compound	symmetry	functional	energy separation between the two highest valence bands [eV]
C15H20O3	P-1	r2SCAN+rVV10	0.21
Fr3Cl2F	P-3m1, No. 164	r2SCAN+rVV10	0.00